Computed values

compound  space group  case  method  remark  result
ordered WS0.75Se1.25  #8  (100) biaxial strain, ε∥ = +1.5%, ε⊥ = 0  CHGNet 0.3.0+D3(BJ) (machine-learned potential)  -  energy relative to the unstrained cell 6.857 meV/atom; mean in-plane stress, positive in tension 3.814 GPa
MgZnO2  R-3m  +2.4% shear strain between [11-20] and [1-100]  rigid-ion Morse (force field)  -  energy relative to the unstrained cell 1.798 meV/atom; shear stress 2.585 GPa
P2TeO8  #58  +4.5% (001) biaxial strain  PET-OMAD-S (machine-learned potential)  -  energy relative to the unstrained cell 10.15 meV/atom; mean in-plane stress, positive in tension 2.832 GPa
ordered Cd0.75Zn0.25Se  #8  -2% (010) biaxial strain  SevenNet-0 (machine-learned potential)  -  energy relative to the unstrained cell 4.405 meV/atom; mean in-plane stress, positive in tension -1.210 GPa
ScTaCl8  #3  (001) biaxial strain, ε∥ = +2%, ε⊥ = 0  PET-OMat-S+D3(BJ) (machine-learned potential)  -  energy relative to the unstrained cell 2.296 meV/atom; mean in-plane stress, positive in tension 0.655 GPa
W5MoN6  #156  shear strain of +2.25% between the [0001] and [1-100] directions  PET-OMAD-S (machine-learned potential)  -  energy relative to the unstrained cell 1.251 meV/atom; shear stress 1.627 GPa
MgLa2O4  #139  +0.8% (001) biaxial strain  LAK  -  energy relative to the unstrained cell 1.009 meV/atom; mean in-plane stress, positive in tension 1.867 GPa
PbO  -  sheet, +3% uniaxial strain in its plane, at right angles to a shortest lattice vector, other dimensions held  DFT-PBEsol  -  energy relative to the unstrained cell 2.717 meV/atom; uniaxial stress, positive in tension 0.756 N/m
MnFe2Co2Ni7  #47  -2% (001) biaxial strain  PET-OMat-S (machine-learned potential)  -  energy relative to the unstrained cell 6.252 meV/atom; mean in-plane stress, positive in tension -4.769 GPa
KMgAs  P4/nmm  +3% biaxial strain in the (100) plane, other dimensions held  PW91  -  energy relative to the unstrained cell 9.561 meV/atom; mean in-plane stress, positive in tension 1.647 GPa
AlScTa2O8  #3  +3% strain along the [001] axis, no transverse cell relaxation  SevenNet-l3i5 (machine-learned potential)  -  energy relative to the unstrained cell 10.05 meV/atom; uniaxial stress, positive in tension 9.466 GPa
cubic KNbO3  -  -1% (001) biaxial strain  DFT-PBEsol  -  energy relative to the unstrained cell 4.055 meV/atom; mean in-plane stress, positive in tension -4.901 GPa
natisite-type Li2TiSiO5  -  (001) biaxial strain, ε∥ = +1.5%, ε⊥ = 0  PET-OMat-S (machine-learned potential)  -  energy relative to the unstrained cell 4.193 meV/atom; mean in-plane stress, positive in tension 4.210 GPa
ordered Si0.5Ge0.5  #166  +1% axial strain in the [11-20] direction  DFT-PBE  -  energy relative to the unstrained cell 0.950 meV/atom; uniaxial stress, positive in tension 1.349 GPa
BaIn2  #129  -3% axial strain in the [110] direction  PBE+D3  doubtful  energy relative to the unstrained cell 3.229 meV/atom
Ge3Si11  Imm2  +3% uniaxial strain along [100]  Tersoff (force field)  -  energy relative to the unstrained cell 8.122 meV/atom; uniaxial stress, positive in tension 4.255 GPa
In4TeSe2S  #42  -4.5% (001) biaxial strain  PET-OMat-S (machine-learned potential)  -  energy relative to the unstrained cell 20.50 meV/atom; mean in-plane stress, positive in tension -2.546 GPa
rutile SnO2  -  -2% (001) biaxial strain  MACE-MPA-0 (machine-learned potential)  -  energy relative to the unstrained cell 8.533 meV/atom; mean in-plane stress, positive in tension -5.602 GPa
WSSe  -  atomically thin sheet, biaxial strain ε∥ = +1%  DFT-PBEsol  -  energy relative to the unstrained cell 2.880 meV/atom; mean in-plane stress, positive in tension 1.601 N/m
PbMnCl2I2  -  atomically thin sheet, biaxial strain ε∥ = +1.2%  MACE-MPA-0 (machine-learned potential)  -  energy relative to the unstrained cell 1.513 meV/atom; mean in-plane stress, positive in tension 0.384 N/m
Sn4S2SeTe  #12  -0.5% (100) biaxial strain  DFT-r2SCAN  -  energy relative to the unstrained cell 0.348 meV/atom; mean in-plane stress, positive in tension -0.380 GPa
γ-TiCu  P4/nmm  +1% biaxial strain in the (100) plane  PET-OMat-S (machine-learned potential)  -  energy relative to the unstrained cell 1.361 meV/atom; mean in-plane stress, positive in tension 1.436 GPa
TiO2  P3221  +1.6% biaxial strain in the (0001) plane  PBE+D2  -  energy relative to the unstrained cell 1.909 meV/atom; mean in-plane stress, positive in tension 1.056 GPa
delafossite LuAgO2  R-3m  +1.5% uniaxial strain along [11-20]  optB88-vdW  -  energy relative to the unstrained cell 1.433 meV/atom; uniaxial stress, positive in tension 2.094 GPa